DFT results

We ran MS2 on SrAgTeCl (space group P4/nmm, No. 129) and found that its theoretical energy gap is 1.70 eV.
When SrPbS2 (space group R-3m, No. 166) is calculated with DSH, the theoretical energy gap is 2.71 eV.
When NaLiAl2Te4 (space group I-4, No. 82) is calculated with DFT-PBEsol, the theoretical energy gap is 2.38 eV.
In experiments on unstrained GeS2 (phase not stated), the band gap is 3.4 eV. When GeS2 (space group I-42d) (+1.5% biaxial strain in the (001) plane) is calculated with hybrid DFT (HSE06), the theoretical energy gap is 3.81 eV.